DFT results

Al$_4$TiSc (space group F$\bar{4}$3m) / r2SCAN meta-GGA / ε$_2$ at 3 eV excluding the intraband (Drude) term: 16 / ε$_2$ at 5 eV excluding the intraband (Drude) term: 12
Sr2CaN (space group Immm) / r2SCAN+rVV10 / ε$_2$ at 0.5 eV excluding the intraband (Drude) term: 12 / ε$_2$ at 0.75 eV excluding the intraband (Drude) term: 5.6 / ε$_2$ at 1 eV excluding the intraband (Drude) term: 7.4 / ε$_2$ at 1.25 eV excluding the intraband (Drude) term: 6.9 / ε$_2$ at 1.5 eV excluding the intraband (Drude) term: 4.2 / ε$_2$ at 2 eV excluding the intraband (Drude) term: 3.1
SrNi2Pt3 (space group P6/mmm) / r2SCAN meta-GGA / ε$_2$ at 0.5 eV excluding the intraband (Drude) term: 91 / ε$_2$ at 0.75 eV excluding the intraband (Drude) term: 61 / ε$_2$ at 1 eV excluding the intraband (Drude) term: 47 / ε$_2$ at 1.25 eV excluding the intraband (Drude) term: 40 / ε$_2$ at 1.5 eV excluding the intraband (Drude) term: 31 / ε$_2$ at 2 eV excluding the intraband (Drude) term: 25
TiLaAsO$_2$ (space group Cmcm) / r2SCAN meta-GGA / ε$_2$ at 3 eV excluding the intraband (Drude) term: 11 / ε$_2$ at 5 eV excluding the intraband (Drude) term: 5.4